First-principles data

compound; space group; theory; wavenumber of the lowest-lying optical phonon at the Brillouin zone centre (negative if imaginary) [1/cm]
Ag8Al; I4/mmm, no. 139; EAM (force field); 89.55
AlNbNiTa; F-43m, no. 216; PET-OMat-S (machine-learned potential); 89.68
HfRh5Ni2; I4/mmm; PET-OMat-S (machine-learned potential); 113.5
ordered SnS0.6Se0.2Te0.2; R3m, no. 160; SevenNet-l3i5 (machine-learned potential); 31.41